Q: What does r²SCAN give for CuAu-ordered GaInP2?
A: The calculated E_gap is 1.4 eV.
Experiment gives GaInP2 (phase not stated) a band gap of 1.86 eV (lattice-matched to GaAs; varies with ordering).

Task: estimate the LAK result for a 2D form of Bi2Se3.
Answer: calculated E_gap 1.4 eV

Q: What does DFT-LDA give for NiO3Zn2 [P-3m1] ((0001) plane strained biaxially by -3%)?
A: The calculated E_gap is 0.4 eV.

Task: estimate the GGA-PBE result for Au2BiS4Sb [Cc] (under uniaxial strain of +0.5% in the [001] direction).
Answer: calculated E_gap 1.3 eV

Q: What does HSE06@PBE give for YAlO3 [R32]?
A: The calculated E_gap is 6.0 eV.

Q: What does HSE give for brizziite (NaO3Sb)?
A: The calculated E_gap is 4.5 eV.
In the lab, it shows a band gap of 3.6 eV (ilmenite).

Task: estimate the revTPSS result for Bi2LiNaO6 [R32].
Answer: calculated E_gap 0.6 eV

Task: estimate the optB88-vdW result for Ge5S2SeTe2 [I4mm].
Answer: calculated E_gap 0.6 eV

Task: estimate the GGA-PBE result for HgS2Zn [R3m] (P = 4 GPa).
Answer: calculated E_gap 0.5 eV

Task: estimate the HSEsol result for MoSe2Te2W [P-6m2].
Answer: calculated E_gap 0.9 eV

Q: What does r²SCAN give for GeSe3Sr [R32]?
A: The calculated E_gap is 0.0 eV.

Task: estimate the r²SCAN result for epsilon-NTa [P-62m] ((0001) plane strained biaxially by +1%).
Answer: calculated E_gap 0.0 eV
Measurements on unstrained NTa (ε, hexagonal, P-62m) find a band gap of 0 eV (a metal, no gap).